Simulation summary

DFT-LDA gives Br2GeLa2 [P-3m1, no. 164] a calculated widest gap near the Fermi level of 0.298 eV and a calculated gap between filled and empty levels of 0.298 eV.